Simulation summary

CuNi$_{3}$Al$_{6}$ in Amm2 was studied in r2SCAN (remark: doubtful: the cell and its end members may not have kept one structure), where its excess enthalpy over a mechanical mixture of I4/mmm Ni$_{2}$Al$_{3}$ and I4/mmm Cu$_{2}$Al$_{3}$ equals 5.068 meV/atom.